DFT results

revTPSS gives Y2Ag2Se3S (space group Cm) (remark: doubtful: it includes the strain energy of another functional's geometry) an energy of mixing from YAgS2 and YAgSe2 in the C2/m structure of 4.103 meV/atom.